Simulation summary

formula & system & functional & remark & result \\
\hline
amorphous SiO$_{2}$ with 4.1 OH/nm² & band of the rock of CH3 bonded to N (mixed with the antisymmetric N-C stretch of CH3 bonded to N; the 2nd highest in wavenumber of 4 such; 2 modes per cell) at the reacting site before the step O-H* + O-SiMe2(NMe2)* → (O)2SiMe2* + HNMe2 (earlier: SiMe2(NMe2)2 binds at O-H and loses NMe2 as HNMe2), simulation cell of 1.5 nm² & PBEsol & not checked against measurements; one small patch, and a learned potential made the glass; rough, from few k-points & sum of the two in-plane components of the infrared intensity per cell 110 km/mol \\
clean Ru(0001) surface & band of the bend of CH bonded to two C and Ru (the 5th highest in wavenumber of 6 such; 7 modes per cell) at the reacting site after the step RuCp2 → C10H9Ru* + H* (RuCp2 dissociates at a C-H bond of a ring), simulation cell of 1.0 nm² & PBEsol & not checked against measurements; the product may have lower forms & IR intensity per cell from the dynamic dipole normal to the surface 5.4 km/mol \\
amorphous HfO$_{2}$ with 6.7 OH/nm² & band of the bend of OH bonded to two Hf (the 2nd highest in wavenumber of 4 such; one mode per cell) at the reacting site after the step O-H* + MoO2Cl2 → O-MoO2Cl* + HCl, simulation cell of 1.2 nm² & r2SCAN+rVV10 & not checked against measurements; one small patch, and a learned potential made the glass; the product may have lower forms & IR intensity per cell from the dynamic dipole normal to the surface 7.1 km/mol \\
bare α-Al2O3(0001) & band of the antisymmetric Si-C stretch of CH3 bonded to Si (mixed with the rock of CH3 bonded to Si; 2 modes per cell) at the reacting site after the step SiMe3(NMe2) → SiMe3* + NMe2*, 1.4 nm² cell & PBEsol & not checked against measurements; other bonds also changed, which the equation doesn't show; the product may have lower forms; rough, from few k-points & sum of the two in-plane components of the infrared intensity per cell 27 km/mol \\
Mo(110), with half a layer of O in threefold hollows (2×1) & band of the bend of OH bonded to three Mo (the higher in wavenumber of 2 such; one mode per cell) at the reacting site after the step H2O → OH* + H* (H2O dissociates at a bond to H), 1.1 nm² cell & r2SCAN+rVV10 & not checked against measurements; the product may have lower forms & IR intensity per cell from the dynamic dipole normal to the surface 0.7 km/mol \\
amorphous InGaZnO$_{4}$ with 6.9 OH/nm² & band of the bend of OH bonded to Ga and In (the lower in wavenumber of 2 such; one mode per cell) at the reacting site after the step O-GaMe2* + H2O → O-GaMe(OH)* + CH4 (earlier: GaMe3 binds at O-H and loses Me as CH4), simulation cell of 1.2 nm² & PBEsol & not checked against measurements; one small patch, and a learned potential made the glass; the product may have lower forms & IR intensity per cell from the dynamic dipole normal to the surface 2.9 km/mol \\
Si(100)-(2×1), with one H on each dimer atom & band of the rock of CH3 bonded to C (mixed with the rock of CH2 bonded to two C; twist of CH2 bonded to two C; one mode per cell) at the reacting site after the step Si-H* + Ru(EtCp)(dmpd) → Si-Ru(EtCp)* + Hdmpd (dmpd = 2,4-dimethylpentadienyl), 1.2 nm² cell & PBEsol & not checked against measurements; the product may have lower forms & IR intensity per cell from the dynamic dipole normal to the surface 0.1 km/mol \\
β-Si3N4(0001) with 6.0 NH2 and 6.0 NH per nm² & band of the symmetric N-H stretch of weakly hydrogen-bonded NH2 bonded to Si (5 modes per cell) at the reacting site before the step N-MoF5* + N2H4 → N-MoF4(NHNH2)* + HF (earlier: MoF6 binds at N-H and loses F as HF; one surface proton had also moved), 1.5 nm² cell & r2SCAN+rVV10 & not checked against measurements & IR intensity per cell from the dynamic dipole normal to the surface 32 km/mol \\
2×1-reconstructed (100) face of germanium with each row consisting of identically oriented SH–Ge–Ge–H dimers & band of the Ge-S stretch of SH bonded to Ge (mixed with the Ge-S stretch of S bonded to Ge and Si; 2 modes per cell) at the reacting site after the step S-H* + SiMe3(NMe2) → S-SiMe3* + HNMe2, simulation cell of 1.3 nm² & PBEsol & not checked against measurements; the product may have lower forms; rough, from few k-points & sum of the two in-plane components of the infrared intensity per cell 24 km/mol \\